Computed values

Li4ZrPt3Au2 in P4/mmm by r2SCAN, for the best-conducting or the mean polarisation (remark: above a zero of ε1 at 4.61 eV that is too damped to count) -> lowest plasmon energy (best-conducting or mean polarization) 10.08 eV
C15 MgZn$_2$, wavelength: 250, thickness: 10 by PBEsol, for the best-conducting or the mean polarisation -> lowest plasmon energy (best-conducting or mean polarization) 11.68 eV
intermetallic Ti$_2$Ag$_2$Al in #139 by r2SCAN, for the best-conducting or the mean polarisation (remark: above a zero of ε1 at 0.79 eV that is too damped to count) -> lowest plasmon energy (best-conducting or mean polarization) 11.99 eV
LiTlC$_4$ (lithium thallium carbide) in #71 by r2SCAN+rVV10, for the best-conducting or the mean polarisation -> lowest plasmon energy (best-conducting or mean polarization) 7.56 eV
Ti3Ta2Mo2Zn in P4/mmm, wavelength: 633, thickness: 10 by r2SCAN, for the best-conducting or the mean polarisation -> lowest plasmon energy (best-conducting or mean polarization) 15.04 eV
intermetallic K$_2$Cd$_3$Tl in #166 by r2SCAN, for the best-conducting or the mean polarisation -> lowest plasmon energy (best-conducting or mean polarization) 7.65 eV
intermetallic Lu$_3$Pd$_2$CuAl$_3$ in #189 by r2SCAN, for the best-conducting or the mean polarisation -> lowest plasmon energy (best-conducting or mean polarization) 15.01 eV
HgTaS$_2$ (mercury tantalum sulfide) in #26, wavelength: 1425, thickness: 10 by r2SCAN, for the best-conducting or the mean polarisation -> lowest plasmon energy (best-conducting or mean polarization) 2.08 eV
Ca$_3$Ni$_7$B$_2$ (calcium nickel boride) in #166 by r2SCAN, for the best-conducting or the mean polarisation (remark: above a zero of ε1 at 0.64 eV that is too damped to count) -> lowest plasmon energy (best-conducting or mean polarization) 9.55 eV
MgCu2-type Al$_2$Sr in #227 by r2SCAN, for the best-conducting or the mean polarisation -> lowest plasmon energy (best-conducting or mean polarization) 12.53 eV
YPt2Al2 in I4/mmm, wavelength: 633, thickness: 10 by PBEsol, for the best-conducting or the mean polarisation (remark: above a zero of ε1 at 2.85 eV that is too damped to count) -> lowest plasmon energy (best-conducting or mean polarization) 15.62 eV
intermetallic PdIn in #221 by r2SCAN, for the best-conducting or the mean polarisation -> lowest plasmon energy (best-conducting or mean polarization) 11.58 eV
CaCuZn4 in P-6m2 by r2SCAN, for the best-conducting or the mean polarisation -> lowest plasmon energy (best-conducting or mean polarization) 11.72 eV
IrGaGe (iridium gallium germanide) in #216, wavelength: 800, thickness: 10 by PBEsol, for the best-conducting or the mean polarisation -> lowest plasmon energy (best-conducting or mean polarization) 18.90 eV
SrCu$_4$P$_2$ (strontium copper phosphide) in #166 by r2SCAN, for the best-conducting or the mean polarisation (remark: above a zero of ε1 at 0.75 eV that is too damped to count) -> lowest plasmon energy (best-conducting or mean polarization) 15.37 eV
intermetallic CaLu$_3$Pd$_4$ in #229 by r2SCAN, for the best-conducting or the mean polarisation -> lowest plasmon energy (best-conducting or mean polarization) 10.98 eV
Mg$_3$Ge (magnesium germanide) in #225 by r2SCAN, for the best-conducting or the mean polarisation -> lowest plasmon energy (best-conducting or mean polarization) 13.07 eV
BCSc in #187, wavelength: 633, thickness: 10 by PBEsol, for the best-conducting or the mean polarisation -> lowest plasmon energy (best-conducting or mean polarization) 20.61 eV
Ca4PdCd3 in Im-3m, wavelength: 532, thickness: 10 by PBEsol, for the best-conducting or the mean polarisation -> lowest plasmon energy (best-conducting or mean polarization) 8.39 eV
Sc$_2$TlC (scandium thallium carbide) in #194, wavelength: 633, thickness: 10 by r2SCAN, for the best-conducting or the mean polarisation -> lowest plasmon energy (best-conducting or mean polarization) 12.85 eV
intermetallic Mg$_2$Ga$_2$Al in #139 by r2SCAN, for the best-conducting or the mean polarisation -> lowest plasmon energy (best-conducting or mean polarization) 13.51 eV
Chevrel-phase KMo$_6$S$_8$, wavelength: 633, thickness: 10 by r2SCAN, for the best-conducting or the mean polarisation (remark: above a zero of ε1 at 0.68 eV that is too damped to count) -> lowest plasmon energy (best-conducting or mean polarization) 20.31 eV
YNi$_4$P$_2$ (yttrium nickel phosphide) in #136 by r2SCAN, for the best-conducting or the mean polarisation (remark: above a zero of ε1 at 2.48 eV that is too damped to count) -> lowest plasmon energy (best-conducting or mean polarization) 19.55 eV
AsSeTh in #139 by r2SCAN+rVV10, for the best-conducting or the mean polarisation (remark: above a zero of ε1 at 1.31 eV that is too damped to count) -> lowest plasmon energy (best-conducting or mean polarization) 17.65 eV
BaSn3 in Pm-3m, wavelength: 532, thickness: 10 by PBE, for the best-conducting or the mean polarisation -> lowest plasmon energy (best-conducting or mean polarization) 12.01 eV
SrYS$_2$ (strontium yttrium sulfide) in #194 by r2SCAN, for the best-conducting or the mean polarisation -> lowest plasmon energy (best-conducting or mean polarization) 0.95 eV
intermetallic Sr$_5$Au$_4$ in #14 by r2SCAN, for the best-conducting or the mean polarisation -> lowest plasmon energy (best-conducting or mean polarization) 2.97 eV
intermetallic KTl$_2$Bi in #225 by r2SCAN+rVV10, for the best-conducting or the mean polarisation (remark: above a zero of ε1 at 0.43 eV that is too damped to count) -> lowest plasmon energy (best-conducting or mean polarization) 10.85 eV
orthorhombic copper monotelluride by r2SCAN, for the best-conducting or the mean polarisation -> lowest plasmon energy (best-conducting or mean polarization) 2.62 eV
Sb$_5$Sn$_4$Te$_3$ in #164 by r2SCAN+rVV10, for the best-conducting or the mean polarisation (remark: above a zero of ε1 at 0.46 eV that is too damped to count) -> lowest plasmon energy (best-conducting or mean polarization) 15.54 eV
ZrSiS (zirconium silicon sulfide) in #129, wavelength: 827, thickness: 10 by r2SCAN, for the best-conducting or the mean polarisation (remark: above a zero of ε1 at 1.09 eV that is too damped to count) -> lowest plasmon energy (best-conducting or mean polarization) 19.93 eV
SrCaInN (strontium calcium indium nitride) in #59 by r2SCAN+rVV10, for the best-conducting or the mean polarisation (remark: above a zero of ε1 at 0.39 eV that is too damped to count) -> lowest plasmon energy (best-conducting or mean polarization) 10.73 eV